Task: estimate the HSE06 result for hexagonal molybdenum disilicide.
Answer: calculated smallest direct gap 1.101 eV and median energy of the optical transitions 4.189 eV

Task: estimate the PET-MAD-S 1.6 (machine-learned potential) result for MgRuCuZn intermetallic in Pmmm (+3.6% equibiaxial strain in (001)).
Answer: energy relative to the unstrained cell 22.00 meV/atom and mean in-plane stress, positive in tension 6.494 GPa

Task: estimate the r2SCAN result for Mn13CoIr2 intermetallic in P4/mmm (remark: doubtful: it relaxed to a cell whose proportions differ from the given one's by over 8%).
Answer: net magnetic moment 3.38 μB/atom

Task: estimate the PBEsol result for LiSc2NbO6 in P21/c.
Answer: elastic Debye temperature 556.2 K

Q: What does r²SCAN+D3(BJ) give for GaAlNBi in Pmn2_1?
A: The formation energy is -0.18 eV/atom.

Q: What does r2SCAN give for Y6As2P3Te in C2/m (cell parameters taken from La6As2P3Te)?
A: The bulk modulus is 34 GPa.

Task: estimate the vdW-DF2 result for VWS4 in C2/m (remark: doubtful: it includes the strain energy of another functional's geometry).
Answer: formation energy -0.88 eV/atom

Q: What does r²SCAN+D3(BJ) give for C5H12Cl2N4OZn in P-1 (at a pressure of 1.5 GPa) (remark: doubtful: two programs disagree under rVV10)?
A: The mean electron effective mass is 3.00 m_e.

Task: estimate the EAM (force field) result for nickel trialuminide (NiAl3) in Pmmm (+1.6% biaxial strain parallel to (001), zero out-of-plane strain) (remark: without LO-TO splitting).
Answer: highest zone-center phonon frequency 362 cm-1

Q: What does HSE06 give for Mn3Fe3Pt2Ni2 intermetallic in P4mm (at a pressure of 1.5 GPa)?
A: The density of states within about 0.2 eV of the Fermi level is 0.309 states/eV per atom, the spin polarisation near the Fermi level is -29.36 % and the largest spin moment on one atom is 4.073 μB.

Q: What does optB88-vdW give for the hafnium zirconium titanium nitride HfZrTiN3 in P2/m (remark: doubtful: it includes the strain energy of another functional's geometry)?
A: The formation energy is -2.01 eV/atom.

Q: What does HSE06+D3(BJ) give for Zr3S4Te2 in P-3m1?
A: The calculated band gap is 0.00 eV.

Task: estimate the r2SCAN result for LuAu3As2 in C2/m (remark: doubtful: it relaxed to a cell whose proportions differ from the given one's by over 8%).
Answer: density of states within about 0.4 eV of the Fermi level 0.244 states/eV per atom

Q: What does r2SCAN give for the vanadium tungsten boride VWB4 in Pmmm (-1% [100] uniaxial strain)?
A: The lattice constant a is 2.998 Å, the lattice constant b is 3.135 Å, the lattice constant c is 5.256 Å, the density is 9.346 g/cm³, the mean distance to the nearest neighbour is 1.927 Å and the shortest distance from W to its first shell of neighbours is 2.349 Å.

Q: What does PBEsol give for CaZnGa3 in I-4m2?
A: The lowest optical phonon at the zone centre (negative if imaginary) is 60.88 cm⁻¹.

Task: estimate the rev-vdW-DF2 result for hafnium tungstate (HfW2O8) in P-3m1 (-2% equibiaxial strain in (0001)).
Answer: energy relative to the unstrained cell 4.522 meV/atom and mean in-plane stress, positive in tension -2.347 GPa